At the SevenNet-0 (machine-learned potential) level, δ1-molybdenum mononitride shows an energy relative to the P63mc structure of 63.57 meV/atom.
At the PET-MAD-S 1.6 (machine-learned potential) level, gallium(II) selenide (No. 216) (remark: doubtful: it includes the strain energy of another functional's geometry) shows an energy relative to the P63mc structure of 496.6 meV/atom.
According to DFT (LDA), 2H-zinc(II) sulfide (initially wurtzite) (remark: doubtful: it includes the strain energy of another functional's geometry) has an energy relative to the P63mc structure of 2.63 meV/atom.
According to PW91, silicon carbide (No. 194) (remark: doubtful: it includes the strain energy of another functional's geometry) has an energy relative to the P63mc structure of 852.2 meV/atom.